Calculated properties

## wurtzite aluminum nitride (space group P6_3mc), (S_N–N_i) defect complex, charge state 0, Cs symmetry
HSE06 at r2SCAN's lattice results
S-N bond distance at the defect in the 72-site cell with one k-point: 1.673 Å